Relaxed structures from a DFT study of randomly placed Mg atoms on Mo sites in Mo (Im-3m); 6.0 per 100 lattice sites

They can include metastable forms, forms that only their symmetry keeps from distorting, and reference structures, such as a clean host or a free molecule. Many lattices were held, and may come from another functional. Learned potentials proposed many of the starting structures, and made any amorphous part.

A periodic cell (12 Mg and 188 Mo atoms), relaxed in PBEsol with the lattice free:
200
Lattice="-3.1221 -6.2482 -12.4988 3.1327 -12.5016 6.2495 -14.0722 -1.5553 4.6895" pbc="T T T"
Mo -4.689 -7.84 -10.933
Mo -6.268 -9.353 -9.361
Mo -3.119 -6.249 -9.386
Mo -3.095 -9.353 -9.339
Mo -6.217 -6.274 -9.339
Mo -4.677 -10.918 -7.85
Mo -1.532 -14.029 -7.768
Mo -7.815 -10.965 -7.81
Mo -1.551 -10.93 -7.803
Mo -14.059 -7.833 -7.802
Mo -10.932 -7.804 -7.83
Mo -7.807 -7.825 -7.811
Mo -4.686 -7.79 -7.809
Mo -1.563 -7.814 -7.81
Mo -4.683 -4.64 -7.804
Mo -3.093 -15.6 -6.307
Mo -6.254 -9.366 -6.258
Mo -12.533 -6.266 -6.282
Mo -9.341 -6.272 -6.265
Mo -3.122 -6.255 -6.268
Mo -6.255 -15.625 -6.243
Mo -12.492 -12.54 -6.223
Mo -9.403 -12.461 -6.222
Mo -6.224 -12.468 -6.215
Mo -3.116 -12.492 -6.25
Mo -12.469 -9.358 -6.215
Mo -9.368 -9.371 -6.249
Mo -3.124 -9.381 -6.229
Mo -15.643 -9.32 -6.222
Mo -6.237 -6.251 -6.239
Mo -7.768 -17.196 -4.674
Mg -4.678 -17.2 -4.684
Mo -1.583 -17.194 -4.68
Mo -14.051 -14.05 -4.687
Mo -7.814 -14.058 -4.722
Mo -4.684 -14.105 -4.67
Mo -10.94 -14.044 -4.674
Mo -4.68 -10.953 -4.697
Mo -14.048 -10.932 -4.721
Mo -10.921 -10.921 -4.69
Mo -7.808 -10.925 -4.684
Mo -1.568 -10.937 -4.703
Mo -14.071 -7.798 -4.676
Mo -10.938 -7.784 -4.721
Mo -7.811 -7.809 -4.715
Mo -4.69 -7.818 -4.687
Mo -1.559 -7.82 -4.695
Mo -7.84 -4.682 -4.708
Mo -4.693 -4.701 -4.689
Mo -1.55 -4.695 -4.659
Mo -1.552 -14.062 -4.641
Mo -3.144 -12.466 -3.152
Mo 0.053 -12.458 -3.157
Mo -3.157 -6.268 -3.157
Mo -6.281 -18.781 -3.097
Mo -9.375 -18.731 -3.133
Mo 0.042 -15.651 -3.149
Mo -12.495 -15.605 -3.122
Mo -9.375 -15.628 -3.123
Mo -6.277 -15.601 -3.098
Mo -3.114 -15.62 -3.119
Mo -12.501 -12.486 -3.119
Mo -9.374 -12.513 -3.121
Mo -6.255 -12.496 -3.116
Mo -12.516 -9.364 -3.113
Mo -9.383 -9.392 -3.103
Mo -6.245 -9.367 -3.138
Mo -3.113 -9.364 -3.113
Mo 0.005 -9.358 -3.116
Mo -15.635 -6.256 -3.117
Mo -12.542 -6.276 -3.105
Mo -9.357 -6.269 -3.056
Mo -6.249 -6.242 -3.131
Mo -6.247 -3.126 -3.105
Mo -3.153 -3.085 -3.137
Mo -14.057 -17.173 -1.552
Mo -10.942 -17.194 -1.559
Mo -4.681 -17.192 -1.604
Mo -14.065 -14.054 -1.571
Mo -10.935 -14.073 -1.561
Mo -7.796 -14.064 -1.578
Mo -4.646 -14.063 -1.55
Mo -10.961 -10.973 -1.596
Mo -7.786 -10.966 -1.585
Mo -14.077 -10.927 -1.57
Mo -4.692 -10.933 -1.559
Mo -1.594 -10.901 -1.604
Mo -14.085 -7.801 -1.564
Mo -11.015 -7.813 -1.64
Mo -7.735 -7.808 -1.638
Mo -1.546 -7.78 -1.57
Mo -14.066 -4.691 -1.563
Mo -10.969 -4.664 -1.613
Mo -7.79 -4.66 -1.582
Mo -4.658 -4.69 -1.563
Mo -1.574 -1.584 -1.562
Mo -14.056 -20.268 -1.55
Mo -7.813 -17.185 -1.527
Mg -1.541 -14.043 -1.55
Mo -4.664 -7.82 -1.545
Mg -1.562 -4.678 -1.529
Mo -12.521 -18.727 -0.004
Mo -3.132 -15.65 0.041
Mo -12.499 -15.619 -0.007
Mo -9.397 -15.586 -0.026
Mo -6.225 -15.597 -0.022
Mo 0.051 -15.646 0.036
Mo -12.509 -12.498 -0.003
Mo -9.383 -12.454 0.01
Mo -6.255 -12.5 -0.001
Mo -3.149 -12.457 0.039
Mg 0.019 -12.486 0.011
Mo -12.48 -9.369 0.017
Mo -6.271 -9.378 -0.006
Mo -3.131 -9.373 -0.006
Mo -0.01 -9.438 0.035
Mg -9.373 -9.344 -0.004
Mg -9.387 -6.273 0.002
Mo -3.207 -6.316 -0.007
Mo 0.075 -6.338 -0.01
Mo -12.479 -6.228 -0.003
Mo -6.297 -6.241 -0.008
Mo -9.39 -3.16 0.003
Mo -6.276 -3.124 0.003
Mo -3.209 -3.057 0.004
Mo 0.108 -3.041 -0.005
Mo -7.808 -14.095 1.549
Mo -14.068 -7.824 1.526
Mo -1.574 -7.745 1.54
Mo -14.049 -4.666 1.521
Mg -1.541 -4.678 1.518
Mo -10.895 -17.171 1.566
Mg -7.803 -17.191 1.568
Mo -10.924 -14.057 1.553
Mo -1.592 -14.1 1.589
Mo 1.591 -14.097 1.59
Mo -4.696 -14.049 1.576
Mo -10.955 -10.969 1.573
Mo -7.79 -10.975 1.586
Mo -4.695 -10.935 1.556
Mo -1.616 -10.937 1.565
Mo -11.009 -7.816 1.643
Mo -7.741 -7.811 1.635
Mo -4.668 -7.815 1.59
Mo -10.958 -4.664 1.616
Mo -7.779 -4.665 1.581
Mo -4.648 -4.681 1.562
Mo -7.825 -1.57 1.556
Mo -4.701 -1.533 1.563
Mo -12.485 -15.654 3.087
Mo -9.394 -15.601 3.149
Mo -6.213 -15.588 3.145
Mo -12.475 -12.463 3.091
Mo -6.248 -12.493 3.119
Mo -3.136 -12.509 3.135
Mo -0.005 -12.456 3.094
Mo -12.505 -9.37 3.137
Mo -9.395 -9.375 3.097
Mo -6.284 -9.399 3.105
Mo -3.077 -9.399 3.094
Mg -0.007 -9.369 3.134
Mo -12.566 -6.277 3.108
Mo -9.364 -6.258 3.067
Mo 0.032 -6.307 3.143
Mo -6.28 -6.228 3.106
Mo -3.125 -6.236 3.125
Mo -12.532 -3.087 3.101
Mo -9.35 -3.082 3.106
Mo -6.252 -3.133 3.122
Mo -9.361 -12.496 3.16
Mo -10.991 -14.089 4.664
Mo -7.783 -14.073 4.661
Mo -1.564 -14.068 4.694
Mo -4.676 -14.047 4.693
Mo 1.591 -10.97 4.723
Mo -10.957 -10.897 4.665
Mo -7.797 -10.906 4.67
Mo -4.689 -10.91 4.684
Mo -10.912 -7.773 4.713
Mo -7.78 -7.809 4.716
Mg -4.702 -7.815 4.685
Mo -1.635 -7.786 4.723
Mg -10.943 -4.687 4.686
Mo -7.852 -4.681 4.694
Mo -1.576 -10.966 4.764
Mo -9.374 -15.588 6.249
Mo -6.288 -12.514 6.241
Mo -3.155 -12.53 6.232
Mo 0.046 -12.512 6.219
Mo -9.383 -9.409 6.238
Mo -12.479 -9.337 6.226
Mo -12.413 -12.476 6.261
Mg -9.383 -12.493 6.255
Mo -6.287 -9.395 6.277
Mo -12.563 -6.252 6.287
Mo -10.964 -14.086 7.843
Mo -7.784 -14.067 7.837
Mo -10.995 -10.911 7.847
Mo -7.78 -10.896 7.84
Mo -9.374 -12.487 9.355

A periodic cell (12 Mg and 188 Mo atoms), relaxed in PBEsol with the lattice free:
200
Lattice="0.0132 -6.2533 -12.5093 -12.5084 -6.2451 3.1365 -6.2534 12.5019 -6.2459" pbc="T T T"
Mo -7.831 4.685 -17.176
Mo -15.574 -0.02 -15.593
Mo -6.25 0.01 -15.62
Mo -3.123 0.003 -15.62
Mo -12.513 3.066 -15.604
Mo -9.337 3.1 -15.611
Mo -6.223 3.125 -15.627
Mo -6.235 6.253 -15.636
Mo -4.678 -1.601 -14.073
Mo -7.803 -1.529 -14.066
Mo -4.68 1.547 -14.066
Mo -17.192 1.564 -14.076
Mo -7.802 1.57 -14.072
Mo -10.938 4.697 -14.09
Mo -7.804 4.696 -14.053
Mo -17.21 -1.564 -14.047
Mo -14.087 -1.595 -14.026
Mo -10.908 -1.577 -14.037
Mo -14.09 1.584 -14.027
Mo -10.912 1.589 -14.027
Mo -3.07 -6.25 -12.49
Mo -12.515 -6.217 -12.475
Mo -9.291 -6.206 -12.48
Mg -6.249 -6.236 -12.485
Mo -15.616 -3.124 -12.503
Mo -12.487 -3.117 -12.497
Mo -9.385 -3.106 -12.503
Mo -6.288 -3.103 -12.461
Mo -3.103 -3.087 -12.481
Mo -15.63 -0.004 -12.491
Mo -12.502 0.008 -12.526
Mo -9.369 0.004 -12.503
Mo -6.239 0.006 -12.494
Mo -3.113 0.008 -12.504
Mo -15.626 3.122 -12.498
Mo -12.502 3.134 -12.493
Mo -9.378 3.128 -12.49
Mo -6.254 3.122 -12.506
Mo -9.373 6.246 -12.491
Mo -6.269 6.217 -12.54
Mo -10.941 -7.846 -10.972
Mo -7.806 1.562 -10.951
Mo -7.742 7.78 -10.976
Mo -14.068 -7.79 -10.934
Mo -7.823 -7.827 -10.888
Mg -4.683 -7.817 -10.94
Mo -14.061 -4.678 -10.939
Mo -10.94 -4.696 -10.929
Mo -7.829 -4.656 -10.897
Mo -4.625 -4.654 -10.914
Mo -1.534 -4.695 -10.933
Mo -17.182 -1.566 -10.927
Mo -14.065 -1.555 -10.922
Mo -10.939 -1.563 -10.933
Mo -7.809 -1.553 -10.945
Mo -1.555 -1.569 -10.95
Mo -4.679 -1.539 -10.93
Mo -17.199 1.564 -10.909
Mo -14.059 1.566 -10.927
Mo -10.934 1.564 -10.921
Mo -4.683 1.576 -10.937
Mo -14.063 4.694 -10.937
Mo -10.939 4.681 -10.95
Mo -7.821 4.678 -10.928
Mo -4.689 4.724 -10.907
Mo -12.498 -6.251 -9.369
Mo -9.386 -6.244 -9.373
Mo -6.287 -6.225 -9.352
Mo -15.633 -3.124 -9.379
Mo -12.497 -3.124 -9.373
Mo -9.37 -3.123 -9.382
Mo -6.237 -3.108 -9.351
Mo -3.112 -3.123 -9.368
Mo -15.601 -0.023 -9.402
Mo -12.496 0 -9.379
Mo -9.375 0.011 -9.363
Mo -6.249 -0.005 -9.368
Mo -3.13 -0.012 -9.385
Mo -12.487 3.122 -9.372
Mo -9.376 3.143 -9.366
Mo -6.277 3.084 -9.403
Mo -15.593 3.16 -9.401
Mo -6.309 6.247 -9.376
Mo -9.397 6.285 -9.371
Mo -12.519 -9.357 -9.347
Mo -9.358 -9.331 -9.348
Mo -3.09 -6.219 -9.337
Mo -12.517 6.25 -9.324
Mo -6.3 9.449 -9.344
Mo -10.946 -7.804 -7.819
Mo -7.816 -7.81 -7.801
Mo -14.066 -4.697 -7.81
Mo -10.934 -4.677 -7.812
Mo -7.807 -4.694 -7.795
Mo -4.681 -4.687 -7.811
Mo -1.56 -4.684 -7.825
Mo -14.058 -1.567 -7.805
Mo -10.939 -1.554 -7.817
Mo -7.803 -1.57 -7.821
Mo -4.677 -1.558 -7.815
Mo -1.548 -1.559 -7.839
Mg -17.197 1.574 -7.798
Mo -14.093 1.557 -7.797
Mo -10.954 1.554 -7.809
Mo -7.823 1.561 -7.826
Mo -4.676 1.582 -7.796
Mo -17.167 4.643 -7.816
Mo -14.082 4.666 -7.839
Mo -10.901 4.656 -7.834
Mo -7.776 4.686 -7.801
Mg -4.693 4.681 -7.808
Mo -10.933 7.807 -7.822
Mo -7.776 7.778 -7.783
Mo -12.499 -9.372 -6.25
Mo -9.366 -6.26 -6.25
Mo -15.597 -3.16 -6.269
Mo -12.493 -3.114 -6.26
Mo -9.38 -3.131 -6.263
Mo -12.483 0.005 -6.264
Mo -3.118 0.002 -6.262
Mo -15.579 6.227 -6.284
Mo -9.351 9.352 -6.307
Mo -12.495 -6.24 -6.227
Mo -6.233 -6.243 -6.233
Mo -6.252 -3.12 -6.247
Mo -3.135 -3.124 -6.233
Mo -15.564 -0.006 -6.24
Mo -9.364 0.003 -6.218
Mo -6.235 -0.01 -6.247
Mo -15.614 3.145 -6.207
Mo -12.506 3.145 -6.248
Mo -9.383 3.122 -6.238
Mo -6.278 3.089 -6.224
Mo -3.102 3.099 -6.221
Mg -12.501 6.246 -6.196
Mo -9.421 6.246 -6.25
Mo -6.298 6.271 -6.207
Mo -6.246 9.366 -6.238
Mo -6.263 12.455 -6.231
Mo -1.55 -1.55 -4.772
Mo -10.935 -7.807 -4.687
Mo -14.054 -4.685 -4.681
Mo -10.937 -4.699 -4.695
Mo -7.813 -4.696 -4.682
Mo -4.703 -4.718 -4.725
Mo -14.116 -1.562 -4.675
Mo -10.991 -1.595 -4.712
Mo -7.782 -1.586 -4.716
Mo -4.707 -1.535 -4.717
Mo -17.181 1.527 -4.706
Mo -14.063 1.544 -4.675
Mo -10.969 1.571 -4.71
Mo -7.789 1.591 -4.722
Mo -1.591 1.596 -4.712
Mo -14.125 4.604 -4.682
Mo -10.862 4.628 -4.675
Mo -7.8 4.697 -4.677
Mo -4.669 4.684 -4.709
Mo -7.8 7.812 -4.677
Mo -4.695 7.817 -4.687
Mo -14.187 7.866 -4.68
Mo -10.878 7.927 -4.666
Mo -4.69 1.56 -4.639
Mo -17.178 4.665 -4.636
Mo -12.513 -9.345 -3.155
Mo -12.512 -3.146 -3.16
Mo -9.318 -3.139 -3.16
Mg -3.088 -3.13 -3.152
Mo -12.52 0.046 -3.166
Mo -12.507 -6.243 -3.083
Mo -9.388 -6.241 -3.139
Mo -6.185 -3.134 -3.135
Mo -3.082 -0.063 -3.146
Mo -15.621 0.029 -3.074
Mg -9.373 0.006 -3.124
Mo -6.322 -0.027 -3.136
Mo -15.646 3.121 -3.115
Mo -9.392 3.091 -3.121
Mo -3.131 3.15 -3.14
Mo -12.517 3.168 -3.114
Mo -6.28 3.162 -3.131
Mo -9.408 6.231 -3.117
Mg -12.513 6.259 -3.149
Mo -7.823 -4.686 -1.588
Mo -10.912 -4.609 -1.579
Mg -10.935 -1.545 -1.558
Mo -4.668 -1.546 -1.562
Mo -14.09 1.552 -1.555
Mo -7.804 1.647 -1.567
Mg -4.698 1.551 -1.561
Mo -14.029 -1.552 -1.548
Mo -7.824 -1.623 -1.53
Mo -1.543 -1.544 -1.502
Mo -10.994 1.586 -1.522
Mo -1.627 1.61 -1.523
Mg -12.501 -6.228 0
Mo -6.272 -3.176 -0.034
Mo -12.575 -3.123 -0.015
Mo -9.338 -3.108 0.013
Mg -10.942 -4.686 1.571

A periodic cell (12 Mg and 188 Mo atoms), relaxed in PBEsol with the lattice free:
200
Lattice="0.0054 12.4952 6.2414 -0.0009 6.2577 -12.5029 -15.6465 -0.0049 -0.0036" pbc="T T T"
Mo -14.056 7.798 -10.967
Mo -7.831 7.809 -10.96
Mo -1.592 7.772 -10.974
Mo -10.947 7.816 -10.942
Mo -4.71 7.845 -10.949
Mo -9.396 6.238 -9.382
Mo -6.264 6.242 -9.354
Mo -3.126 6.23 -9.391
Mo -15.641 6.281 -9.377
Mo -12.514 6.256 -9.378
Mo -6.3 9.35 -9.358
Mo -3.131 9.305 -9.383
Mo -12.551 9.376 -9.373
Mo -9.413 9.368 -9.386
Mg -0.021 9.375 -9.374
Mo -9.389 12.496 -9.374
Mo -6.294 12.532 -9.341
Mo -4.665 10.947 -7.852
Mo -10.921 14.032 -7.852
Mo -14.086 14.065 -7.88
Mo -1.616 14.086 -7.851
Mo -14.114 4.708 -7.847
Mo -10.933 4.73 -7.837
Mo -7.844 4.664 -7.848
Mo -4.667 4.651 -7.847
Mo -1.563 4.691 -7.809
Mo -14.056 7.779 -7.799
Mo -10.953 7.83 -7.825
Mo -7.854 7.837 -7.843
Mo -4.681 7.836 -7.847
Mo -1.603 7.791 -7.774
Mo -14.004 10.928 -7.814
Mo -10.936 10.936 -7.817
Mo -7.811 10.947 -7.825
Mg -1.572 10.942 -7.803
Mo -7.823 14.063 -7.83
Mo -4.717 14.062 -7.829
Mo -6.27 3.149 -6.262
Mo -12.511 6.231 -6.25
Mg -6.245 6.246 -6.257
Mo -3.157 6.241 -6.286
Mo -9.364 6.252 -6.255
Mo -6.261 9.344 -6.262
Mo -12.488 9.385 -6.256
Mo -9.385 9.38 -6.269
Mo -12.553 12.545 -6.271
Mo -6.275 12.483 -6.253
Mg 0.003 12.493 -6.253
Mo -15.565 15.647 -6.293
Mg -12.517 15.636 -6.268
Mo -9.43 15.632 -6.261
Mo -6.277 15.609 -6.264
Mo -3.154 15.661 -6.291
Mo -12.519 18.738 -6.26
Mo -6.256 18.715 -6.259
Mo -3.128 18.74 -6.26
Mg -12.524 3.139 -6.242
Mo -9.431 3.121 -6.247
Mo -0.012 6.241 -6.248
Mo -3.151 9.341 -6.23
Mo -15.583 9.352 -6.232
Mo -9.407 12.501 -6.23
Mo -3.211 12.504 -6.246
Mo -14.113 4.723 -4.675
Mo -10.929 4.721 -4.667
Mo -7.851 4.654 -4.681
Mo -1.557 4.689 -4.696
Mo -14.076 7.815 -4.702
Mo -10.965 7.81 -4.708
Mo -7.862 7.822 -4.675
Mo -1.543 7.793 -4.684
Mo -14.058 10.91 -4.653
Mo -10.966 10.902 -4.724
Mo -7.783 10.909 -4.736
Mo -4.707 10.946 -4.711
Mo -1.622 10.901 -4.673
Mo -10.936 14.053 -4.698
Mo -7.767 14.084 -4.724
Mo -4.65 14.064 -4.69
Mg -1.556 14.068 -4.699
Mo -1.57 17.147 -4.689
Mo -14.109 17.222 -4.681
Mo -10.922 17.217 -4.683
Mo -7.815 17.187 -4.704
Mo -4.698 17.195 -4.71
Mo -4.666 4.659 -4.625
Mo -4.668 7.839 -4.637
Mo -14.097 14.076 -4.63
Mo -12.509 3.122 -3.159
Mo -6.287 3.093 -3.154
Mo -3.103 3.093 -3.153
Mo -6.336 6.241 -3.236
Mo -3.046 6.242 -3.204
Mo -6.28 9.404 -3.157
Mo -15.642 3.13 -3.105
Mo -9.391 3.131 -3.12
Mo -15.623 6.245 -3.133
Mo -12.512 6.252 -3.1
Mo -9.405 6.253 -3.129
Mo -15.638 9.362 -3.123
Mo -12.516 9.382 -3.141
Mo -9.398 9.387 -3.137
Mo -3.098 9.397 -3.149
Mo -15.588 12.466 -3.112
Mo -12.451 12.505 -3.139
Mg -9.352 12.474 -3.133
Mo -6.284 12.509 -3.134
Mo -3.155 12.479 -3.095
Mo -12.503 15.63 -3.14
Mo -9.386 15.583 -3.134
Mo -6.265 15.621 -3.141
Mo -3.158 15.642 -3.111
Mo -15.624 15.654 -3.111
Mo -14.083 1.566 -1.558
Mo -10.962 1.561 -1.55
Mo -7.837 1.556 -1.567
Mo -4.696 1.583 -1.571
Mo -1.554 1.56 -1.565
Mo -14.109 4.662 -1.593
Mo -10.918 4.658 -1.589
Mo -7.793 4.683 -1.565
Mo -1.59 4.683 -1.571
Mo -10.901 7.828 -1.606
Mo -7.781 7.804 -1.554
Mg -4.698 7.784 -1.566
Mo -1.584 7.817 -1.564
Mo -14.104 7.853 -1.611
Mo -4.68 10.905 -1.58
Mo -1.551 10.94 -1.552
Mo -14.081 10.955 -1.562
Mo -14.106 14.038 -1.574
Mo -4.684 14.041 -1.571
Mo -10.936 14.059 -1.565
Mo -1.567 14.066 -1.599
Mg -4.7 4.711 -1.546
Mo -10.985 10.912 -1.541
Mo -7.784 10.901 -1.539
Mo -7.777 14.081 -1.545
Mo -9.392 0.008 -0.001
Mo -0.009 0.011 0.002
Mo -6.336 3.039 -0.001
Mo -3.05 3.05 -0.011
Mo -15.621 3.123 0.035
Mo -12.512 3.149 -0.008
Mo -9.404 3.123 -0.006
Mo -15.571 6.241 -0.012
Mo -9.455 6.242 -0.008
Mg -12.505 6.264 -0.022
Mo -6.397 6.291 0.036
Mo -2.99 6.291 0.024
Mo -15.632 9.374 -0.013
Mo -12.505 9.366 -0.003
Mo -9.385 9.368 -0.011
Mo -6.286 9.415 0.017
Mo -3.09 9.421 0.017
Mo -12.515 12.53 -0.015
Mo -9.382 12.489 -0.043
Mo -6.245 12.517 -0.005
Mo -3.123 12.515 0.006
Mo 0.003 12.491 -0.005
Mo -15.608 15.609 0
Mo -3.115 15.62 -0.012
Mg -4.702 4.686 1.534
Mo -1.642 4.722 1.545
Mo -4.691 7.776 1.525
Mo -1.555 7.817 1.547
Mo -14.076 10.938 1.545
Mo -10.944 10.948 1.546
Mo -4.693 10.931 1.548
Mo -4.689 14.048 1.545
Mo -1.577 14.063 1.542
Mo -14.093 4.695 1.556
Mo -10.917 4.669 1.583
Mo -7.79 4.685 1.562
Mo -14.107 7.837 1.565
Mo -7.824 7.811 1.553
Mo -10.925 7.853 1.572
Mo -7.824 10.932 1.559
Mo -1.557 10.94 1.562
Mo -14.109 14.036 1.591
Mo -10.92 14.041 1.595
Mo -7.8 14.046 1.552
Mo -12.492 6.249 3.085
Mo -15.59 6.269 3.095
Mo -3.121 6.303 3.129
Mo -12.51 9.376 3.147
Mo -9.383 9.376 3.11
Mo -6.25 9.372 3.124
Mo -3.124 9.376 3.111
Mo 0.001 9.386 3.1
Mo -15.638 12.501 3.118
Mo -12.509 12.496 3.111
Mo -9.388 12.502 3.108
Mo -6.26 12.488 3.111
Mo -3.124 12.487 3.126
Mo -14.106 10.97 4.639
Mo -10.913 10.956 4.639
Mo -7.799 10.927 4.683
Mo -4.685 10.933 4.673
Mo -1.569 10.941 4.687
